Ti2WTc (space group Fm-3m) by DFT (r2SCAN) → net magnetization 0.00 μ_B/atom
KNdMnWO6 (space group P21) by r2SCAN+U (remark: 4f levels left out) → theoretical direct gap E_g^dir 2.61 eV
Li3MgGe (space group R3m) by r2SCAN+rVV10 → transport spin polarisation P_t (negative for minority spin) 0.00 %, rms electron velocity at the Fermi level 8.13 10⁵ m/s, ω_p,min over all directions 4.33 eV, ρλ 20.9 10⁻¹⁶ Ω m², resistivity times electron mean free path along the axis where the product is smallest 18.4 10⁻¹⁶ Ω m², ρ × λ (worst-case axis) 22.5 10⁻¹⁶ Ω m²
AgMg2AlTe4 (space group I-42m), temperature: 300 by Boltzmann equation in PET-MAD, on a structure that the potential relaxed and DFT didn't → mean LTC at 300 K (phonon Boltzmann equation, machine-learned force field) 3.52 W/m·K, lattice thermal conductivity along the most conductive direction at 300 K from the Boltzmann transport equation with a machine-learned potential 3.55 W/m·K, MLIP-BTE phonon thermal conductivity at 300 K, minimised over all directions 3.45 W/m·K, ratio of maximum to minimum directional lattice thermal conductivity at 300 K from the Boltzmann transport equation with a machine learning interatomic potential 1.03, directionally averaged lattice thermal conductivity κ_L of the isotopically pure crystal at 300 K from the phonon BTE with an ML potential 3.57 W/m·K, MLIP-BTE average phonon linewidth normalized by frequency at 300 K 1.25 %
Ca3Ga2N4 (space group C2/c) by derived from first-order quasi-harmonic phonons in HSE06 (with r2SCAN's k-mesh correction) → HSE06 thermoelastic relaxation strength Δ at 300 K 12.58 parts per thousand
Ho2C2Te (space group C2/c) by DFT (r2SCAN) → formation energy from the elements -0.92 eV atom⁻¹
Li5AsS4Br2 (space group Amm2) by DFT (r2SCAN) → theoretical Kane energy at the minimum direct band gap 0.00 eV
NbB3 (space group C2/c) by DFT (r2SCAN) → net magnetization 0.00 μ_B/atom